Computed values

CrMo2C2 in C2/m by r2SCAN+rVV10 => cell volume per atom 11.0 A^3/atom
CaLa2Ir, (11-20)-oriented film, approximately 8 Å thick, indexed in the ordered unit cell, with Sr on the outermost Ca sites by HISS => computed band gap 0.00 eV
Zr5Te4 in I4/m, (001) surface, 7.6 Å film by DFT (LDA) => work function φ 3.57 eV
MgZr3Ru4 in C2/m, monoclinic by DFT-PBEsol => cell volume per atom 16.3 A^3/atom
Sb4O5Br2 in P21/c, neutral Br vacancy, 44-atom cell by DFT-HSE06 => computed HOMO-LUMO gap 1.604 eV, net μ_spin per cell 1 μ_B, maximum local spin moment 0.153 μ_B
Ag4TaVP2O12 in Cm by DFT-HSE06 (remark: doubtful: it includes the strain energy of another functional's geometry) => mixing enthalpy with respect to C2/m Ag2VPO6 and C2/m Ag2TaPO6 7.929 meV per atom
zinc-blende tin monocarbide by DFT-HSE06 => computed band gap 1.58 eV
NbAlC in P4/nmm, tetragonal, (1 1 0) surface, 6.6 Å slab by DFT-HSE06 => electronic density of states near the Fermi level (within about 0.2 eV) 0.300 states/eV per atom
CrPd12Sn3 in P4/mmm, tetragonal, neutral V_Sn defect (site 2 of 2), 32 atoms per supercell, pure elements as reference by SevenNet-l3i5 (machine-learned potential) => defect formation energy 2.79 eV
Hf4TiZn5 in P4/mmm, (110) surface, 6.8 Å film by DFT-r2SCAN => surface energy γ 1.95 J/m2
AgCdAlTe3 in Cm, monoclinic, (0 1 0) surface, 6.6 Å slab by PET-OMat-S (machine-learned potential) => surface energy γ 0.23 J/m2
CaPdNiP2 in I-4m2, tetragonal, (1 0 0) surface, 6.0 Å slab by MACE-MPA-0 (machine-learned potential) => surface energy γ 0.97 J/m2
YScGe2 in Pmc21 by SOGGA => electronic density of states near the Fermi level (within about 0.2 eV) 0.487 states/eV per atom
CrAg7 in Fm-3m, cubic, neutral V_Ag defect (next to 12 Ag), simulation box of 32 atoms by DFT-HSE06 => electronic density of states near the Fermi level (within about 0.4 eV) 0.251 states/eV per atom, spin polarization around the Fermi energy -5.40 %, net μ_spin per cell 18.82 μ_B, maximum local spin moment 4.298 μ_B
MnSnSe4 in C2/m by DFT-HSE06 => computed band gap 0.00 eV
Na3Ca2TaO6 in Fddd, orthorhombic, Cl_O defect (site 1 of 2), 1 out of 12 by B3LYP => computed largest eigenvalue gap in the neighborhood of the Fermi level 4.118 eV, computed HOMO-LUMO gap 1.417 eV, net μ_spin per cell 1 μ_B